Within PET-MAD-S 1.6 (machine-learned potential), V₃Au₂ intermetallic [I4/mmm] is found to have a volume of 14.9 A^3/atom.
Within PET-OMat-S (machine-learned potential), Rh₅PtNi₂ intermetallic [Cm] is found to have a volume of 13.6 A^3/atom.